First-principles data

Q: What does r2SCAN+rVV10//rev-vdW-DF2 give for the reaction NH3* → NH2* + H* on Rh(111) precovered with 11.9 F per nm² (1.01 nm² cell) (remark: the same calculation in rev-vdW-DF2 missed its lab check on clean surfaces' barriers; the layer rearranges into a higher form than its reference, and a lower one may exist; the slab's lower magnetic state isn't used)?
A: The E_a of the reverse step, with the products adsorbed apart as the reference is 0.54 eV.

Q: What does B3LYP-D4/C-PCM give for IM2 in H2O-driven scission of the Si–N bond of the SiCN model cluster SiF3–NHCH3 in water (3 further explicit waters, in pure water, associative path; at this point: adduct)?
A: The length of the Si–N bond to the leaving group is 1.738 Å, the new-bond length d(Si–O) is 1.699 Å and the angle between the newly formed bond and the leaving-group bond is 122 °.

Task: estimate the hybrid DFT (HSE06) result for a near-interface Si vacancy, HfO2/SiO2 on (001) Si0.75Ge0.25 strained to the Si lattice (4.5 Å into the Si0.75Ge0.25 from interface 4, the lower (001) face of Si0.75Ge0.25 against SiO2, at a site bonded to 1 Ge + 3 Si, Fermi level at the VBM of Si0.75Ge0.25, against Si) (remark: one site in one model; includes a wider rearrangement of the stack; not checked against measurements).
Answer: formation energy (q = 0) 3.34 eV

Task: estimate the DFT (r2SCAN) result for a Zn atom (bonded to 5 O; 3.15 Å from the defect) at an O vacancy (charge 0; the missing O was bonded to 2 In and 1 Zn; nearest metals In at 1.2 Å, In at 2.1 Å, Zn at 2.2 Å, Zn at 3.1 Å and In at 3.4 Å) in amorphous In-Zn oxide (In:Zn = 5:1) (remark: such values missed their lab check; a learned potential made the glass; the sign means little, as η is near 1).
Answer: ⁶⁷Zn C_Q -8.8 MHz and asymmetry parameter of the nuclear quadrupole interaction 0.94